HSE06 gives the Pb<sub>2</sub>UTeO<sub>8</sub>(001) surface [P2<sub>1</sub>/c] (outermost layer O, subsurface Pb, from the bulk band edges) an EA of 3.11 eV.

r2SCAN predicts that the (11-1) surface of ZrGe2O6 [C2/c] (ending in O over Ge, from the bulk band edges) has an EA of 3.73 eV.

r2SCAN+rVV10 gives the BiScSe<sub>3</sub>(10-1) surface [P2<sub>1</sub>/m] (outermost layer Se, subsurface Se and Sc, from the bulk band edges) an EA of 4.51 eV.

r2SCAN predicts that the Ba<sub>12</sub>Cl<sub>5</sub>F<sub>19</sub>(11-20) surface [P-62m] (outermost layer Cl<sub>2</sub>F, subsurface 2 F, from the bulk band edges) has an EA of 0.98 eV.

r2SCAN+rVV10 gives the (010) surface of Ba2ErCl7 [P21/c] (ending in Ba over Cl and Cl, from the bulk band edges) (remark: 4f levels left out) an EA of 1.12 eV.

HSE06 predicts that the LuBiO<sub>3</sub>(100) surface [Pnma] (outermost layer 2 O, subsurface BiO, 2 Lu, BiO, 2 O, 2 O and BiO, from the bulk band edges) has an EA of 2.45 eV.

HSE06 gives the Sr<sub>6</sub>Ni<sub>5</sub>O<sub>15</sub>(11-20) surface [R32] (outermost layer 2 Sr, subsurface SrO<sub>2</sub>, from the bulk band edges) an EA of 1.80 eV.

r2SCAN predicts that the (001) surface of Lu2Si2O7 [P21/c] (ending in half a plane of O over Si, O, Lu, O, O, O, Lu, O, Si and 2 O, from the bulk band edges) has an EA of 2.07 eV.

r2SCAN gives the Sr<sub>5</sub>Cu<sub>2</sub>O<sub>8</sub>(110) surface [I4/mmm] (outermost layer half a plane of Sr, subsurface 4 O, from the bulk band edges) (remark: The ionisation energy lies outside the usual range, so it may be wrong) an EA of 0.49 eV.

HSE06 predicts that the (101) surface of Cu2GaAlTe4 [I-42m] (ending in half a plane of Ga over Te, from the bulk band edges) has an EA of 4.31 eV.

r2SCAN+U predicts that the Cs<sub>2</sub>CoO<sub>3</sub>(010) surface [Cmce] (outermost layer Cs, subsurface O, from the bulk band edges) has an EA of 1.61 eV.

r2SCAN+rVV10 predicts that the AgZnGaSe<sub>3</sub>(010) surface [Cm] (outermost layer AgZnGaSe<sub>3</sub>, subsurface AgZnGaSe<sub>3</sub>, from the bulk band edges) has an EA of 4.74 eV.

HSE06 predicts that the delafossite AgScO<sub>2</sub>(01-15) surface (outermost layer half a plane of Ag, subsurface O, from the bulk band edges) has an EA of 2.06 eV.

r2SCAN gives the Ba<sub>2</sub>ZrTiO<sub>6</sub>(210) surface [Fm-3m] (outermost layer half a plane of Ba<sub>2</sub>O<sub>2</sub>, subsurface ZrTiO<sub>4</sub>, from the bulk band edges) an EA of 2.38 eV.

HSE06 gives the MgZn<sub>7</sub>O<sub>8</sub>(11-20) surface [P3m1] (outermost layer half a plane of Zn<sub>4</sub>O<sub>4</sub>, subsurface MgZn<sub>3</sub>O<sub>4</sub>, from the bulk band edges) an EA of 4.27 eV.

r2SCAN predicts that the AgCd<sub>2</sub>AlS<sub>4</sub>(110) surface [I-42m] (outermost layer S, subsurface 2 Cd, from the bulk band edges) has an EA of 4.42 eV.

r2SCAN+rVV10 gives the Te<sub>4</sub>O<sub>9</sub>(0001) surface [R-3] (outermost layer 3 O, subsurface 3 Te, 3 O and 3 O, from the bulk band edges) an EA of 4.09 eV.

r2SCAN predicts that the (100) surface of CaSnO2S [P4mm] (ending in CaO over SnOS, from the bulk band edges) has an EA of 3.01 eV.

r2SCAN predicts that the CuCrHfS<sub>4</sub>(001) surface [Imma] (outermost layer Cu, subsurface Cr<sub>2</sub>S<sub>4</sub>, from the bulk band edges) has an EA of 4.95 eV.

r2SCAN+rVV10 predicts that the (111) P2S7U surface [Fddd, no. 70] (terminated by half a plane of S over half a plane of S and S, from the bulk band edges) has an EA of 5.44 eV.

r2SCAN gives the (001) surface of CuAlGeSe4 [I-4] (ending in half a plane of Al over 2 Se, from the bulk band edges) an EA of 4.38 eV.

r2SCAN+U predicts that the Y<sub>3</sub>CoO<sub>6</sub>(010) surface [Cmc2<sub>1</sub>] (outermost layer 2 O, subsurface O and 3 Y, from the bulk band edges) has an EA of 4.40 eV.

HSE06 gives the MgHg<sub>2</sub>Te<sub>3</sub>(010) surface [Cc] (outermost layer Hg<sub>2</sub>Te<sub>2</sub>, subsurface MgHgTe<sub>2</sub>, from the bulk band edges) an EA of 4.60 eV.

HSE06 predicts that the γ-yttrium disilicate(011) surface (outermost layer YO, subsurface O, from the bulk band edges) has an EA of 0.32 eV.